First-principles data

AuBaPd₂ (space group R3̄m), (112̄0) facet, film 6.9 angstroms in thickness | PBEsol | surface formation energy: 1.03 J/m²
C₅Y₄ (space group Pbam), boron-for-carbon substitution (B_C) (site 1 of 3), on 1 of 20 sublattice sites | AM05 (remark: doubtful: it includes the strain energy of another functional's geometry) | energy of substitution: 1.06 eV